Cs2CoS2F (space group P-3m1, trigonal), Co_{i}⁰ defect, 24-atom supercell | GGA-PBEsol | total magnetic moment per cell 1.054 μ_B | largest single-site spin moment (m_max) 0.468 μ_B
Ti2CdC MAX phase, Vac_{Ti}⁰ defect, 32-atom supercell, elemental reference states | MACE-MPA-0 (machine-learned potential) | ΔEf 3.72 eV
Mg3TaIr4 (space group P4/mmm, tetragonal), Vac_{Mg}⁰ defect (site 1 of 3), 32-atom supercell | GGA-PBEsol | average DOS within approximately ±0.4 eV of the Fermi level 0.356 states/eV per atom
Cu4O3 (space group I4_1/amd, tetragonal), As_{O} defect (site 1 of 2), 1 out of 12 | GGA-PBEsol (remark: doubtful: it relaxed to a cell whose proportions differ from the given one's by over 8%) | average DOS within approximately ±0.4 eV of the Fermi level 0.377 states/eV per atom | total magnetic moment per cell 0.000 μ_B | largest single-site spin moment (m_max) 0.000 μ_B